## SrP6N12H4 (#42)
DFT-r2SCAN results
first-neighbor distance r(N–H): 1.02 Å
first-neighbor distance r(P–N): 1.59 Å
first-neighbor distance r(Sr–N): 2.65 Å

## NaInGa2I4 (#10)
r²SCAN+rVV10 results
volume per atom: 35.9 Å³/atom

## EuPSe3 (#14)
r²SCAN+rVV10 results
B0: 36 GPa

## RbAgS (#63)
r²SCAN+SOC results
SOC-induced valence-band spin splitting: 0.00 meV
VB spin-splitting coefficient α: 0.00 eV Å
conduction band spin-splitting energy: 0.00 meV
spin-splitting parameter α of the conduction band: 0.00 eV Å

## ZnGe(PO4)2 (#12)
DFT-r2SCAN results
G-modulus: 66.2 GPa
elastic modulus: 159 GPa
Poisson's ratio (μ): 0.20
volumetric mass density: 4.23 g/cc
bulk modulus B: 62.1 GPa
Ranganathan–Ostoja-Starzewski anisotropy index: 2.1

## Rb2SbF5 (rubidium pentafluoroantimonate(III)) (#63)
DFT-r2SCAN results
hull distance: 0.0 meV atom⁻¹
cohesive energy (E_coh): 3.88 eV/atom
volumetric mass density: 4.32 g/cc
formation enthalpy with spin-orbit coupling: -2.823 eV/atom

## Li2MnUCl8 (P2/m)
r²SCAN+U+rVV10 results
hull distance: 49 meV atom⁻¹
volumetric mass density: 3.48 g/cc
formation enthalpy with spin-orbit coupling: -1.934 eV/atom

## LaNbIr2Al (I-4m2)
DFT-r2SCAN results
wavelength of the reflectance dip: 570 nm
reflectance at the dip minimum: 45 %

## CaY2Ni4In2 (C2/m)
DFT-r2SCAN results
L*: 78
a* coordinate in CIELAB color space: 1
CIELAB yellow-blue coordinate b*: 0.00
colour coordinate C* (CIELAB): 1

## Mn3O2(BO3) (#10)
r²SCAN+U results
hole effective mass mh* at 17° from the (001) normal: 11 mₑ
effective mass of holes in the b direction: 11 mₑ
hole effective mass at 17° from the a axis: 17 mₑ

## KNa4Br5 (C2/m)
r²SCAN+rVV10 results
hull distance: 14 meV atom⁻¹
cohesive energy (E_coh): 3.11 eV/atom
volumetric mass density: 3.21 g/cc

## Y2Co4Ge3P (#99)
DFT-r2SCAN results
volumetric mass density: 7.28 g/cc

## C18H17NO4 (#4)
r²SCAN+rVV10 results
occupation n_2p per N atom: 3.4
centre of gravity of the occupied N 2p states with respect to the top of the valence band: -5.85 eV

## C6H8O4Zn (#2)
r²SCAN+rVV10 results
occupation n_3d per Zn atom: 9.9
centre of gravity of the occupied Zn 3d states with respect to the top of the valence band: -3.88 eV
occupation n_1s per H atom: 0.7
centre of gravity of the occupied H 1s states with respect to the top of the valence band: -4.30 eV
occupation n_2p per C atom: 2.7
centre of gravity of the occupied C 2p states with respect to the top of the valence band: -4.15 eV

## AgGa2Se4 (#111)
r²SCAN+rVV10 results
ħω_p: 2.69 eV
root-mean-square Fermi velocity: 3.77 ×10⁵ m/s
ρ0λ product: 26.9 ×10⁻¹⁶ Ω m²
minimum plasma frequency: 1.07 eV
ωp,max: 3.20 eV
resistivity–mean free path product along the best axis: 19.6 ×10⁻¹⁶ Ω m²

## Cs2SrCeSe4 (#10)
r²SCAN+rVV10 results
E(VB) − E(VB−1): 0.12 eV